Q: What does r²SCAN+rVV10 give for the band of the bend of OH bonded to Si (mixed with the Si-O stretch of OH bonded to Si; motion of the slab's own bonds; the 2nd highest in wavenumber of 3 such; one mode per cell) at the reacting site before the step Hf-O-H* + ZrCl4 → Hf-O-ZrCl3* + HCl (earlier: HfCl4 binds at O-H and loses Cl as HCl, then H2O replaces the grafted group's Cl with OH, releasing HCl (three times)) on SiO2(101) (α-cristobalite, 4.9 single silanols/nm²) (supercell cross-section 1.6 nm²)?
A: The contribution of the assigned motion to the band is 66 %.

Q: What does r²SCAN+rVV10 give for the band of the wag of NH2 bonded to Hf and Si (the higher in wavenumber of 2 such; one mode per cell) at the reacting site after the step N-H* + N-Hf(NH2)3* → (N)2Hf(NH2)2* + NH3 (earlier: HfCl4 binds at N-H and loses Cl as HCl, then NH3 replaces the grafted group's Cl with NH2, releasing HCl (three times)) on β-Si3N4(0001) (NH2: 6.0 nm⁻², NH: 6.0 nm⁻²) (supercell cross-section 1.5 nm²) (remark: the product may have lower forms)?
A: The contribution of the assigned motion to the band is 62 %.